When Be8CoIrAl2 (space group P-4m2) (1 + 1 superlattice) is calculated with DFT (r2SCAN), the formation energy from the elements is -0.5 eV/atom.
When niobium molybdenum sulfide (NbMoS₄) (space group R3m, rhombohedral) (1 + 1 superlattice) is calculated with BEEF-vdW, the formation energy from the elements is -1.0 eV/atom.
We ran PET-MAD-S 1.6 (machine-learned potential) on BaBiN3 (space group Pm-3m) and found that its formation energy from the elements is 0.7 eV/atom.
We ran DFT (r2SCAN) on Fe2RuRhPt2 (space group P4mm) (2 + 2 superlattice) (remark: doubtful) and found that its formation energy from the elements is -0.1 eV/atom.
We ran optB86b-vdW on the Nb-V-Cr compound Nb₅V₅Cr₂ (space group Pmmm, orthorhombic) (1 + 1 superlattice) (remark: doubtful: it includes the strain energy of another functional's geometry) and found that its formation energy from the elements is 0.1 eV/atom.
When RbTlK₂Cd₂O₄ (space group P4mm, tetragonal) (1 + 1 superlattice) is calculated with vdW-DF-cx (remark: doubtful: it includes the strain energy of another functional's geometry), the formation energy from the elements is -1.1 eV/atom.
We ran DFT-PBEsol on ordered LaAuAl₀.₅In₀.₅Ga₂ (space group Pmm2, orthorhombic) (2 + 2 superlattice) and found that its formation energy from the elements is -0.7 eV/atom.
When ordered CaZn₀.₅Cd₀.₅P (space group P2/m, monoclinic) (2 + 2 superlattice) is calculated with DFT (r2SCAN), the formation energy from the elements is -0.8 eV/atom.
We ran DFT-PBEsol on Hf₂Sc₂IrNi₂Zn (space group R-3m, rhombohedral) (2 + 2 superlattice) and found that its formation energy from the elements is -0.6 eV/atom.
When the Sc-Ru-Fe-Co compound Sc₆Ru₄FeCo (space group P4/mmm, tetragonal) (2 + 2 superlattice) is calculated with DFT-PBEsol, the formation energy from the elements is -0.4 eV/atom.
We ran DFT-PBEsol on NaAgCdSeS (space group P3m1, trigonal) (2 + 2 superlattice) and found that its formation energy from the elements is -0.6 eV/atom.
When TiBr₂I₂ (space group Cmmm, orthorhombic) is calculated with PET-OMat-S+D3(BJ) (machine-learned potential), the formation energy from the elements is -1.2 eV/atom.
We ran PET-OMat-S (machine-learned potential) on tantalum arsenide (TaAs) (space group I4₁md, tetragonal) and found that its formation energy from the elements is -0.5 eV/atom.
When ScHBr₂ (space group P6₃/mmc, hexagonal) is calculated with PET-OMAD-S+D3(BJ) (machine-learned potential), the formation energy from the elements is -1.6 eV/atom.
We ran DFT (r2SCAN) on cobalt copper fluoride (CoCuF₄) (space group Cmmm, orthorhombic) (1 + 1 superlattice) and found that its formation energy from the elements is -2.0 eV/atom.
When ordered SrPt₂Sn₀.₅Ge₀.₅Si (space group P-4m2, tetragonal) (1 + 1 superlattice) is calculated with DFT-PBEsol, the formation energy from the elements is -0.9 eV/atom.
We ran AM05 on MgSc2O (space group R-3m) (remark: doubtful: it includes the strain energy of another functional's geometry) and found that its formation energy from the elements is -1.6 eV/atom.
We ran DFT (r2SCAN) on the Sc-Cu-Ag-Sn compound ScCu₂Ag₂Sn (space group P-4m2, tetragonal) (2 + 2 superlattice) and found that its formation energy from the elements is -0.1 eV/atom.
We ran LAK on wolframite-type ScNbO₄ (space group P2/c, monoclinic) (remark: doubtful: it includes the strain energy of another functional's geometry) and found that its formation energy from the elements is -3.5 eV/atom.
We ran DFT-PBEsol on LaAlTeSe (space group Pm, monoclinic) (3 + 3 superlattice) and found that its formation energy from the elements is -1.2 eV/atom.
We ran SCAN+rVV10 on ordered SrGe₀.₂₅Si₀.₇₅ (space group Pmm2, orthorhombic) (remark: doubtful: it includes the strain energy of another functional's geometry) and found that its formation energy from the elements is -0.6 eV/atom.
When the Pd-Au-In compound PdAuIn₃ (space group P2/c, monoclinic) (2 + 2 superlattice) is calculated with DFT (r2SCAN), the formation energy from the elements is -0.4 eV/atom.
When sodium strontium antimonide (NaSrSb) (space group F-43m, cubic) is calculated with r2SCAN+D3(BJ), the formation energy from the elements is -1.0 eV/atom.
We ran SevenNet-0 (machine-learned potential) on europium silver arsenide (EuAgAs) (space group P6₃/mmc, hexagonal) and found that its formation energy from the elements is -0.8 eV/atom.